Simulation summary

With HSE06, we obtain for Ga5P4Sb (Cm) a calculated band gap E$_g$ of 1.5 eV.

With r2SCAN, we obtain for NiPd2Pt3Sb6 (R-3) a calculated band gap E$_g$ of 0.0 eV.

With LAK, we obtain for TiTa$_2$CN$_2$ (#156) a calculated band gap E$_g$ of 0.0 eV.

Calculations on LiAgO$_2$ (#53) with PBEsol yield a calculated band gap E$_g$ of 0.7 eV.

With WC, we obtain for ilmenite cadmium metastannate (#148) a calculated band gap E$_g$ of 0.8 eV. Measurements on it find a band gap of 3.07 eV (ilmenite).

With r2SCAN, we obtain for Y$_3$GaSe$_2$ (#71) a calculated band gap E$_g$ of 0.0 eV.

Calculations on Sc$_4$PSe$_3$ (#221) (+2% equibiaxial strain in (111)) with HSE03 yield a calculated band gap E$_g$ of 0.0 eV.

With PBEsol, we obtain for CrCo$_8$ (#139) (remark: doubtful) a calculated band gap E$_g$ of 0.0 eV.

With HISS+SOC, we obtain for NiAuSn (#139) (uniaxial strain ε = +0.75% along [100]) a calculated band gap E$_g$ of 0.0 eV.

With HISS, we obtain for orthorhombic calcium metagermanate perovskite a calculated band gap E$_g$ of 4.8 eV.

With HSE06, we obtain for strontium hexafluoroplumbate (#148) (sheared by +4.5% between the [1$\bar{1}$00] and [11$\bar{2}$0] axes) a calculated band gap E$_g$ of 6.1 eV.

With HSE06+D3, we obtain for Bi2O3 (R3m) (remark: doubtful: two programs disagree under rev-vdW-DF2) a calculated band gap E$_g$ of 3.3 eV. When Bi2O3 (phase not stated) is measured, the band gap is 2.8 eV (300 K, direct).